DFT results

GaPdLa4 (space group C2/c, no. 15); r2SCAN; worst-axis resistivity scaling figure of merit ρ0 × λ 30.4 ×10⁻¹⁶ Ω m²
HfGeTe (space group P4/nmm, no. 129); r2SCAN; worst-axis resistivity scaling figure of merit ρ0 × λ 244 ×10⁻¹⁶ Ω m²
Nb5Hf (space group Cmmm, no. 65); r2SCAN; worst-axis resistivity scaling figure of merit ρ0 × λ 7.42 ×10⁻¹⁶ Ω m²
Ga4Rh4La3 (space group C2/m, no. 12); r2SCAN; worst-axis resistivity scaling figure of merit ρ0 × λ 24.2 ×10⁻¹⁶ Ω m²
Al4W2Sc (space group I4/mmm, no. 139); r2SCAN; worst-axis resistivity scaling figure of merit ρ0 × λ 26.7 ×10⁻¹⁶ Ω m²
Zn2Ni9V (space group P4/mmm, no. 123); r2SCAN; worst-axis resistivity scaling figure of merit ρ0 × λ 27.7 ×10⁻¹⁶ Ω m²; spin polarization of the current -1 %
NiScP (space group P21/m, no. 11); r2SCAN; worst-axis resistivity scaling figure of merit ρ0 × λ 112 ×10⁻¹⁶ Ω m²
NiCu2Te3 (space group P21/m, no. 11); r2SCAN+rVV10; worst-axis resistivity scaling figure of merit ρ0 × λ 38.9 ×10⁻¹⁶ Ω m²